Calculated properties

| Compound | System | Theory | Remark | Result |
|---|---|---|---|---|
| gas-phase ligand exchange Rh(acac)(cod) + Al(CH3)3 → Rh(CH3)(cod) + Al(acac)(CH3)2 | acac: acetylacetonate, cod: 1,5-cyclooctadiene | transition-state theory with Eckart tunneling on r²SCAN-D4//ωB97X-D3(BJ) | not checked against measurements; in ωB97M-V at 300 °C it's limited by collisions, so only an upper bound; one step's saddle wasn't found in DFT; overstated, as the saddle lies below the reactants | log10 of the high-pressure-limit rate constant (cm³ molecule⁻¹ s⁻¹) at 100 °C -9.5; log10 of the high-pressure-limit rate constant (cm³ molecule⁻¹ s⁻¹) at 200 °C -9.5; log10 of the high-pressure-limit rate constant (cm³ molecule⁻¹ s⁻¹) at 300 °C -9.8; log10 of the high-pressure-limit rate constant (cm³ molecule⁻¹ s⁻¹) at 400 °C -10.6 |
| gas-phase reaction Al(CH3CH(CH3)O)(CH3)2 + cyclo[OSiH2OSiH2] → Al(OSiH2OSiH2CH3)(CH3CH(CH3)O)(CH3) | second reactant: a molecular model of a siloxane ring of two Si; surface modeled: silica | transition-state theory with Eckart tunneling on PW6B95-D3(BJ)//ωB97X-D3(BJ) | not checked against measurements; overstated, as the saddle lies below the reactants | log10 of the high-pressure-limit rate constant (cm³ molecule⁻¹ s⁻¹) at 100 °C -9.6; log10 of the high-pressure-limit rate constant (cm³ molecule⁻¹ s⁻¹) at 200 °C -10.6; log10 of the high-pressure-limit rate constant (cm³ molecule⁻¹ s⁻¹) at 300 °C -11.5; log10 of the high-pressure-limit rate constant (cm³ molecule⁻¹ s⁻¹) at 400 °C -12.2 |
| homogeneous gas-phase silylation step SiBr4 + SiH4 → SiH3SiBr3 + HBr | - | transition-state theory with Eckart tunneling on ωB97M-V//ωB97X-D3(BJ) | not checked against measurements | log10 of the high-pressure-limit rate constant (cm³ molecule⁻¹ s⁻¹) at 100 °C -48.4; log10 of the high-pressure-limit rate constant (cm³ molecule⁻¹ s⁻¹) at 200 °C -40.8; log10 of the high-pressure-limit rate constant (cm³ molecule⁻¹ s⁻¹) at 300 °C -35.8; log10 of the high-pressure-limit rate constant (cm³ molecule⁻¹ s⁻¹) at 400 °C -32.2 |
| gas-phase oxidative addition RhCp + H2O → RhHCp(OH) | - | transition-state theory with Eckart tunneling on r²SCAN-D4//ωB97X-D3(BJ) | the same calculation in ωB97M-V missed its lab check on rates; needs a change of spin, so may be far slower; may be far slower at low pressure | base-10 logarithm of the bimolecular rate constant in cm³ molecule⁻¹ s⁻¹ for the singlet path at 100 °C in the high-pressure limit -11.9; base-10 logarithm of the bimolecular rate constant in cm³ molecule⁻¹ s⁻¹ for the singlet path at 200 °C in the high-pressure limit -12.1; base-10 logarithm of the bimolecular rate constant in cm³ molecule⁻¹ s⁻¹ for the singlet path at 300 °C in the high-pressure limit -12.2; base-10 logarithm of the bimolecular rate constant in cm³ molecule⁻¹ s⁻¹ for the singlet path at 400 °C in the high-pressure limit -12.3 |
| the gas-phase reaction Hf(CH3)2Cp2 + HOSiH2OSiH2OH → Hf(OSiH2OSiH2OH)(CH3)Cp2 + CH4 | path: proton relay through the neighboring OH; second reactant: a molecular model of a pair of neighbouring silanols; surface modeled: silica | transition-state theory with Eckart tunneling on PW6B95-D3(BJ)//ωB97X-D3(BJ) | not checked against measurements; the direct proton transfer may be lower | log10 of the high-pressure-limit rate constant (cm³ molecule⁻¹ s⁻¹) at 100 °C -17.9; log10 of the high-pressure-limit rate constant (cm³ molecule⁻¹ s⁻¹) at 200 °C -17.9; log10 of the high-pressure-limit rate constant (cm³ molecule⁻¹ s⁻¹) at 300 °C -17.9; log10 of the high-pressure-limit rate constant (cm³ molecule⁻¹ s⁻¹) at 400 °C -17.8 |
| gas-phase oxidative addition of H2 to IrCl(CO)3 to form IrH2Cl(CO)3 | - | transition-state theory with Eckart tunneling on PW6B95-D3(BJ)//ωB97X-D3(BJ) | the same calculation in ωB97M-V missed its lab check on rates; may be far slower at low pressure | log10 of the high-pressure-limit rate constant (cm³ molecule⁻¹ s⁻¹) at 100 °C -20.8; log10 of the high-pressure-limit rate constant (cm³ molecule⁻¹ s⁻¹) at 200 °C -18.9; log10 of the high-pressure-limit rate constant (cm³ molecule⁻¹ s⁻¹) at 300 °C -17.7; log10 of the high-pressure-limit rate constant (cm³ molecule⁻¹ s⁻¹) at 400 °C -16.8 |
| ligand redistribution GaF3(g) + BH3(g) → GaHF2(g) + BH2F(g) | - | transition-state theory with Eckart tunneling on ωB97M-V//ωB97X-D3(BJ) | not checked against measurements; in ωB97M-V at 300 °C it's limited by collisions, so only an upper bound; overstated, as the saddle lies below the reactants | log10 of the high-pressure-limit rate constant (cm³ molecule⁻¹ s⁻¹) at 100 °C -9.2; log10 of the high-pressure-limit rate constant (cm³ molecule⁻¹ s⁻¹) at 200 °C -9.2; log10 of the high-pressure-limit rate constant (cm³ molecule⁻¹ s⁻¹) at 300 °C -9.1; log10 of the high-pressure-limit rate constant (cm³ molecule⁻¹ s⁻¹) at 400 °C -9.1 |
| gas-phase silylation Si(CH3)3(N(CH3)2) + SiH4 → CH3N(CH3)Si(CH3)2SiH3 + CH4 | - | transition-state theory with Eckart tunneling on ωB97M-V//ωB97X-D3(BJ) | not checked against measurements | log10 of the high-pressure-limit rate constant (cm³ molecule⁻¹ s⁻¹) at 100 °C -56.9; log10 of the high-pressure-limit rate constant (cm³ molecule⁻¹ s⁻¹) at 200 °C -47.8; log10 of the high-pressure-limit rate constant (cm³ molecule⁻¹ s⁻¹) at 300 °C -41.8; log10 of the high-pressure-limit rate constant (cm³ molecule⁻¹ s⁻¹) at 400 °C -37.6 |